DFT results

Within r2SCAN+rVV10, Ca6BiAsN2 (space group P4/mmm) is found to have a net moment of 0.00 μB/atom. Within r2SCAN+D4, AlSiTe3 (space group P-31m) is found to have a net moment of 0.00 μB/atom. Mo3Te3I (space group R-3) was studied in r2SCAN+D4, where its net moment equals 0.00 μB/atom. ScNiPH (space group P3m1) was studied in DFT-r2SCAN, where its net moment equals 0.00 μB/atom. Within DFT-r2SCAN, Sc2Cr3O12 (space group P213) is found to have a net moment of 0.00 μB/atom. Within DFT-HSE06, cubic barium stannate is found to have a net moment of 0.00 μB/atom. Na2ZnNi3O8 (sodium zinc nickel oxide) (space group C2/m) was studied in r2SCAN+U, where its net moment equals 0.00 μB/atom. Pb2Si2PoO8 (space group C2/m) was studied in r2SCAN+rVV10, where its net moment equals 0.00 μB/atom.